compound; system; theory; remark; mean tilt of the tails from the surface normal [degrees]
pristine (110) face of NiAl; ordered monolayer of the carboxylic acid C7H5F9O2 (R-COOH → RCOO* + ½ H2, R = 1H,1H,2H,2H-perfluorohexyl), 2.47 molecules/nm², 2 per cell; rev-vdW-DF2; "this kind of calculation missed its lab check; such tilts were far too large"; 61.5